First-principles data

Task: estimate the r2SCAN result for Bi24V2O41 (P222, no. 16).
Answer: highest piezoelectric coupling k² for thickness-longitudinal vibration 0.7 %, d33,max 11.6 pC/N, piezoelectric coefficient e33 along the direction of its maximum 0.51 C/m2, largest thin-film transverse piezoelectric coefficient e31,f 1.25 C/m2, g33,max 26.2 mV m/N and largest ratio of the squared effective piezoelectric coefficient e31,f to the absolute permittivity 2.9 GPa

Task: estimate the r²SCAN+rVV10 result for K2Mg3Te4 (Pm, no. 6).
Answer: highest piezoelectric coupling k² for thickness-longitudinal vibration 1.0 %, d33,max 16.1 pC/N, piezoelectric coefficient e33 along the direction of its maximum 0.17 C/m2, largest thin-film transverse piezoelectric coefficient e31,f 0.23 C/m2, g33,max 175.5 mV m/N and largest ratio of the squared effective piezoelectric coefficient e31,f to the absolute permittivity 0.6 GPa

Task: estimate the r2SCAN result for LaAl2N3 (Cmc2_1, no. 36).
Answer: highest piezoelectric coupling k² for thickness-longitudinal vibration 3.2 %, d33,max 7.2 pC/N, piezoelectric coefficient e33 along the direction of its maximum 1.21 C/m2, largest thin-film transverse piezoelectric coefficient e31,f 1.27 C/m2, g33,max 38.8 mV m/N and largest ratio of the squared effective piezoelectric coefficient e31,f to the absolute permittivity 9.2 GPa

Q: What does r2SCAN give for Ba2TiO4 (Fmm2, no. 42)?
A: The highest piezoelectric coupling k² for thickness-longitudinal vibration is 28.8 %, the d33,max is 59.2 pC/N, the piezoelectric coefficient e33 along the direction of its maximum is 5.13 C/m2, the largest thin-film transverse piezoelectric coefficient e31,f is 3.93 C/m2, the g33,max is 72.7 mV m/N and the largest ratio of the squared effective piezoelectric coefficient e31,f to the absolute permittivity is 18.6 GPa.